Calculated properties

crystal & symmetry & functional & remark & top optical phonon [cm⁻¹] \\
\hline
Cr6GaP & Pm-3, #200 & HSE06 & without LO-TO splitting & 376 \\
Mo3W4 & I4/mmm, #139 & PET-MAD-S 1.6 (machine-learned potential) & without LO-TO splitting & 223 \\
tetrataenite (FeNi) & - & EAM (force field) & without LO-TO splitting & 511 \\
Ag2CdGeO3Se & Cm, #8 & PBEsol & without LO-TO splitting & 696 \\
Ag4AuBi2CuTe8 & I-4m2, #119 & PET-OMat-S (machine-learned potential) & without LO-TO splitting & 144 \\
N5OTa6 & I4/mmm, #139 & PBEsol & without LO-TO splitting & 701 \\
CoPtNi2Ag4 & I4mm & PET-OMat-S (machine-learned potential) & without LO-TO splitting & 206 \\
GaLi3Te4 & I-42m, #121 & PET-OMat-S (machine-learned potential) & without LO-TO splitting & 382 \\
ScZrNO2 & I212121 & MACE-MPA-0 (machine-learned potential) & without LO-TO splitting & 780 \\
Ti3WCo2Ge3 & Amm2 & SevenNet-l3i5 (machine-learned potential) & without LO-TO splitting & 306 \\
Co4FePt & F-43m, #216 & PBEsol & without LO-TO splitting & 401 \\
MgCu7S5Se3 & P3m1 & SevenNet-0 (machine-learned potential) & without LO-TO splitting & 333 \\
C3H3BrN2O3 & P21/m, #11 & rVV10 & without LO-TO splitting & 3113 \\
AgBa2O6Sb & I4/m, #87 & SevenNet-0+D3(BJ) (machine-learned potential) & without LO-TO splitting & 618 \\
CdHgS4Zn2 & Pm, #6 & PBEsol & without LO-TO splitting & 322 \\
Al3Np & Pm-3m, #221 & HSE06 & not the ground state; doubtful; without LO-TO splitting & 276 \\